DFT results

| formula | case | functional | remark | result |
|---|---|---|---|---|
| bare TiN(100) | surface Ti atom (bonded to 5 N, and to N of the adsorbate; level with the adsorbate-free surface's top heavy atom; one of 3 alike) beside intact adsorbed ZrCp(NMe2)3, coverage 0.86 per nm² | PBEsol ΔSCF on r²SCAN+rVV10 geometries | its lab check passed, but had no case like this; its calibration, in a metal, may not carry over | binding energy of the Ti 2p3/2 photoemission line (zero at the Fermi level, calibrated using one measured line) 454.91 eV |
| TiN(001)/a-Al$_2$O$_3$/TiN(001) MIM structure with 5.2 added oxygen atoms per nm² | Ti atom (bonded to 1 O at 1.90 Å and 6 N at 2.10 to 2.35 Å; bonded to the added O; 4.3 Å into the electrode from the electrode's outer plane) at interstitial O (3.2 Å into the electrode from the electrode's outer plane) in a stack | PBEsol ΔSCF on r²SCAN geometries | atoms' shifts narrowly missed their lab check; one small model of the interface; the stack has a lower, rebuilt form | titanium 2p3/2 photoelectron binding energy E$_b$ below the Fermi level, calibrated to one experimental reference line 455.78 eV; Ti 2p core-level shift relative to the mean binding energy inside the defect-free electrode 0.29 eV; initial-state Ti 2p CLS vs. the mean electrode-interior line without the defect 0.25 eV; final-state shift ΔE$_{final}$(Ti 2p) from the defect-free electrode-interior average 0.04 eV |
| pristine anatase TiO$_2$(101) | surface Ti atom (bonded to 5 O, and to N of the adsorbate; 0.4 Å below the adsorbate-free surface's top heavy atom) beside the adsorbed product of the step SiMe3(NMe2) → SiMe3* + NMe2*, coverage 0.86 per nm² | PBEsol ΔSCF on r²SCAN+rVV10 geometries | its lab check passed, but had no case like this; its calibration, in a metal, may not carry over; the product may have lower forms; less sure for a transition metal in a compound | Ti 2p3/2 core-level binding energy (CLBE, from the surface's pre-adsorption vacuum level, aligned to one measured peak) 462.58 eV |
| bare TiSi$_2$ (001) substrate (C54 phase) | surface Ti atom (bonded to H and 8 Si, and to C and Al of the adsorbate; 0.1 Å above the adsorbate-free surface's top heavy atom) beside intact adsorbed AlMe2(OiPr), coverage 0.64 per nm² | RPBE ΔSCF on r²SCAN+rVV10 geometries | its lab check passed, but had no case like this; the thin slab distorts; the surface is metastable, as it has a lower form; its calibration, in a metal, may not carry over; a bond of the surface opens | binding energy of the Ti 2p3/2 photoemission line (zero at the Fermi level, calibrated using one measured line) 454.02 eV |